Simulation summary

Cs2TlSb7 in P-1, no. 2 by r2SCAN+rVV10 => cell volume per atom 46.1 Å³/atom
Hf3C2N in I4/mmm by r²SCAN => cell volume per atom 12.2 Å³/atom
Zn2HfSnN4 in P21, no. 4 by r²SCAN => cell volume per atom 13.4 Å³/atom
LiPdSn in P63/mmc, no. 194 by r²SCAN => cell volume per atom 17.3 Å³/atom